Simulation summary

r2SCAN on r2SCAN+rVV10 geometries gives a Hf atom (in Br3Hf; bonded to 3 Br, and to 2 N of the surface) of reacted HfBr4 (split into Br3Hf (on N) and Br (on Si)) on amorphous Si3N4 (NH2: 4.3 nm⁻², NH: 4.3 nm⁻²) (coverage 0.86 per nm²) (remark: one small patch, and a learned potential made the glass; the surface is metastable, as it has a lower form; other products may be lower; less sure, as electrons probably drifted into a level that the hole pulls down) a Bader charge of Hf with the core hole (hole charge included) of 2.21 e and an adsorbate's uptake of Bader electrons in response to core ionisation (overstates the charge transfer) of 0.42.
scalar-relativistic ωB97M-V predicts that the Ar–Cd pair (neutral atoms, isolated) (lowest electronic state found, classical scattering by the repulsive part of the potential, by centre-of-mass energy) (remark: not checked against measurements) has a σ_MT(E = 100 eV) of 4.26 Å², a σ_MT(E = 300 eV) of 2.52 Å² and a σ_MT(E = 1000 eV) of 1.34 Å².
r2SCAN+rVV10 gives the etch step (*CH2)2(*O)SiF + HF(g) + H2O(g) → (*CH2)(*O)SiF2 + *CH3 + H2O(g) (HF breaking the Si-C back bond, with H2O as the proton's relay; CH2 in place of two of the site's O neighbours) on α-cristobalite SiO2(101) with 4.9 single Si-OH groups per nm² (1.63 nm² cell) a lower limit of the imaginary vibrational frequency at the transition state of 760 cm-1.
scalar-relativistic CCSD(T) predicts that an isolated pair of neutral Br atoms (lowest electronic state found, relative to the separate atoms) (remark: not checked against measurements) has an interaction energy ΔE_int at 0.6 Å of 1099.5 eV, an interaction energy ΔE_int at 0.7 Å of 614.9 eV, an interaction energy ΔE_int at 0.8 Å of 368.9 eV, an interaction energy ΔE_int at 0.9 Å of 234.6 eV, an interaction energy ΔE_int at 1 Å of 154.2 eV and an interaction energy ΔE_int at 1.1 Å of 102.2 eV.
HSE06 predicts that F on O's site in amorphous In-Ga-Zn oxide (In:Ga:Zn = 10:1:1) (at an O site originally bonded to In at 2.01 Å, In at 2.12 Å, In at 2.14 Å, Fermi level at the conduction band minimum, against ½F2 and ½O2) (remark: a learned potential made the glass; not checked against measurements; one site in one model) has a charged-state formation energy (q = +1) of -1.42 eV and a charged-state formation energy (q = -1) of 0.26 eV.
RPBE ΔSCF on r2SCAN+rVV10 geometries predicts that a surface Mo atom (bonded to O and 10 Mo, and to 2 O and Ru of the adsorbate; 1.0 Å below the adsorbate-free surface's top heavy atom) beside reacted RuO4 (split into O3Ru (on Mo) and O (on Mo)) on Mo(110) slab with a p(2×1) array of O adatoms in threefold-coordinated hollows (½ monolayer) (coverage 0.89 per nm²) (remark: its lab check passed, but had no case like this; other products may be lower) has a Mo 3d5/2 core-level binding energy (CLBE, Fermi-level reference, aligned to one measured peak) of 228.37 eV and a Mo 3d5/2 core-level shift with respect to the substrate line of 0.47 eV.
RPBE//rev-vdW-DF2 predicts that *CH2C(O)CHCHCHCH + *O → *CH2C(O)CHCCHCH + *OH on Rh(111) has an E_act vs. separately adsorbed reactants of 1.62 eV.
r2SCAN predicts that layered hexagonal (held flat) Al0.67Sc0.33N with P on 8.33% of the anion sites (stress-free, one quasi-random Al32Sc16P4N44 cell) (remark: the same calculation in HSE06 missed its lab check) has a calculated band gap E_g (counting any defect levels) of 1.33 eV.
LDA gives rutile TiO2 ((101) film clamped to the lattice of RhO2, space group P21/c, the ideal rutile cell's axes, single domain at 0 K and fixed strain) (remark: the same calculation in r2SCAN+rVV10 missed its lab check; functionals disagree over twofold along one direction; undoped rutile TiO2 comes out much too soft) an average static dielectric constant of 181, a static dielectric constant ε_s normal to the film plane of 253, an ε_s along a of 190, a static ε_r along b of 124 and a static dielectric constant along c of 228.
ωB97M-V/SMD//B3LYP-D4 predicts that the aqueous cleavage of the Si-H bond of Si(BH3⁻)(SiH3)(OH)-H (a cluster model of silicon with boron) by F⁻ (3 further explicit waters, etchant at 1 mol/L, associative path) (remark: this method missed its lab check; continuum solvation is poor at so high a charge) has an electronic energy change on forming the reactant complex from the isolated reactants of -38.5 kJ mol⁻¹, an E_el(TS1, Si-F formation) − E_el(separated reactants) of 35.8 kJ mol⁻¹, an electronic energy of the intermediate (IM, adduct) relative to the separated-reactant asymptote of 26.6 kJ mol⁻¹, an electronic energy of the second transition state relative to the separated reactants (Si-H breaks and 2 H transfers) of 45.9 kJ/mol and an E_el(product complex) − E_el(separated reactants) of -59.2 kJ mol⁻¹.
r2SCAN+rVV10//rev-vdW-DF2 gives TaI5 on the Si-terminated (10-12) surface of TaSi2 (remark: the same calculation in rev-vdW-DF2 missed its lab check; some starts fell apart, so it may be short-lived) a surface binding energy of the adsorbate, E_b (negative if bound) of -2.90 eV and a formation energy relative to Ta(s), HI(g) and H2(g) of -6.45 eV.
r2SCAN+rVV10//rev-vdW-DF2 gives RhH(CO)2 adsorbed on the Al/Rh termination of RhAl(110) (remark: the same calculation in rev-vdW-DF2 missed its lab check) a formation energy ΔE_f with respect to solid rhodium and gaseous CH4, H2O and H2 of 2.50 eV.
rev-vdW-DF2 predicts that rhenium cluster (n = 6) on a graphene support (unreacted with the surface) (remark: the same calculation in r2SCAN+rVV10 missed its lab check) has an energy of the heaped or upright form less the flat-lying form of -3.57 eV.
r2SCAN gives GaP (space group F-43m, #216) (in tension along [111], other stresses relaxed) (remark: not checked against measurements) an engineering strain corresponding to the ideal tensile strength of 15 %.
transition-state theory on r2SCAN+rVV10 gives the reaction O-H* + HfCp(NMe2)3 → O-Hf(C5H5)(NMe2)2* + HNMe2 (HfCp(NMe2)3 = (cyclopentadienyl)tris(dimethylamido)hafnium) at a full inhibitor layer of pyrrole (bound by pyrrole + OH* → C4H4N* + H2O; 3.3 per nm²), less one molecule per cell, on a-HfO2 (6.7 OH/nm²) (1.19 nm² cell, gas at 10 Pa) (remark: not checked against measurements; an unconfirmed saddle; one patch of a glass that a learned potential made; with estimated vibrations) a log10(ν / s⁻¹) of the reaction out of the adsorbed state at 250 °C of 10.4 and a log10 of the surface reaction rate constant relative to the adsorbed state, k in s⁻¹, T = 250 °C of -2.7.
HSE06 (partly with r2SCAN force constants) + T-matrix and Boltzmann transport gives indium replacing beryllium (In_Be) in bromellite (BeO) (charge +1, no free-carrier scattering, 1e20 defects/cm³) (remark: the same calculation in r2SCAN missed its lab check on dopants that give free carriers; the defect's scattering is probably a little low; from a small supercell, whose images affect the defect strongly) a mean phonon relaxation rate due to defect scattering at 3 THz of 130 ns⁻¹, a mean phonon relaxation rate due to defect scattering at 4 THz of 490 ns⁻¹, a mean phonon relaxation rate due to defect scattering at 6 THz of 71 ns⁻¹, a mean phonon relaxation rate due to defect scattering at 8 THz of 67 ns⁻¹, a mean phonon relaxation rate due to defect scattering at 12 THz of 99 ns⁻¹ and a mean phonon relaxation rate due to defect scattering at 16 THz of 110 ns⁻¹.
detailed balance with unit sticking on optB88-vdW//rev-vdW-DF2 predicts that Mo(CO)6 on the Si-terminated (110) surface of Mo3Si (remark: the same calculation in rev-vdW-DF2 missed its lab check on binding energies) has a base-10 logarithm of the desorption rate constant in s⁻¹ at 200 °C of 11.5, a base-10 logarithm of the desorption rate constant in s⁻¹ at 300 °C of 12.3 and a base-10 logarithm of the desorption rate constant in s⁻¹ at 400 °C of 12.8.
PBEsol ΔSCF on r2SCAN+rVV10 geometries predicts that a surface Al atom (bonded to 3 N, and to F of the adsorbate; level with the adsorbate-free surface's top heavy atom; Al-N 1.81 to 1.90 Å, Al-adsorbate F 1.82 Å; one of 2 alike) beside intact adsorbed WF6 on clean AlN(10-10) (coverage 1.08 per nm²) (remark: its lab check passed, but had no case like this; partly dissociated, with a bond stretched by over 18%; at best metastable, as a reacted form is lower) has an Al 2p3/2 core-level shift with respect to the substrate line of 0.83 eV.
r2SCAN gives yttrium replacing indium (Y_In) in ZnInGaO4 (space group R3m, #160) (ordered model, neutral) a minimum principal value of the onsite force-constant tensor Φ_ii of the yttrium atom of 8.8 eV/Å², an on-site IFC of Y (intermediate axis) of 18.2 eV/Å² and an Y self-force constant along the stiffest principal axis of 18.2 eV/Å².
B2GP-PLYP-D3(BJ)//ωB97X-D3(BJ) predicts that I⁻ formation from gaseous BBrI by electron-induced ion-pair dissociation, leaving BBr⁺ (remark: not checked against measurements) has a thermodynamic energy threshold E_thr at 0 K of 8.64 eV.
PBE0-D3(BJ)//ωB97X-D3(BJ) predicts that the gas-phase electron–BCl2I collision process yielding the BCl2⁺ fragment ion, a neutral I atom and 2 free electrons (remark: not checked against measurements) has a thermodynamic energy threshold E_thr at 0 K of 10.85 eV.
HSE06 gives a gallium-on-nitrogen antisite defect (Ga_N) in wurtzite GaN (charge 0, spin 1, about C3v symmetry, nucleus: Ga with 3 N at 1.92 to 1.94 Å and 1 Ga at 2.30 Å, 2.3 Å from the atom with the most spin, mean of 3 alike) (remark: the isotropic part lacks core polarization) an A_iso(⁶⁹Ga) of 259 MHz and a ⁶⁹Ga anisotropic hyperfine parameter b (A∥ = a + 2b) of 34.8 MHz.
r2SCAN gives F-43m SiGe containing 7.3×10²⁰ cm⁻³ of Al_Ge defects (3.12% of Ge sites) (ordered alloy, periodic array of neutral dopants, at the undoped r2SCAN lattice, no spin-orbit coupling) (remark: not checked against measurements) a VBM shift upon doping, with host-core alignment of 0.096 eV, a fraction of spectral weight preserved at the valence band edge of 97 %, an Al contribution to the valence band maximum of 2.1 %, a CBM shift upon doping, with host-core alignment of 0.048 eV, a Bloch character retained by the conduction band edge of 99 % and an Al character of the CBM of 0.7 %.
HSE06 ΔSCF on r2SCAN geometries gives an In atom (neighbours O at 2.06, 2.12, 2.16 and 2.18 Å; H at 1.87 Å; nearest metal Zn at 3.08 Å; 1.87 Å from the defect) at an O vacancy holding one H (charge +1; as H on metal; the missing O was bonded to 3 In; nearest metals In at 2.1 Å, In at 2.2 Å, In at 2.6 Å, Zn at 3.3 Å and Zn at 3.5 Å) in amorphous In-Ga-Zn oxide (In:Ga:Zn = 3:1:2) (remark: not checked against measurements; a learned potential made the glass; without the cell's charged background, about 0.2 eV higher per unit of positive charge) an In 3d BE shift vs. mean In BE of the defect-free film of -0.07 eV.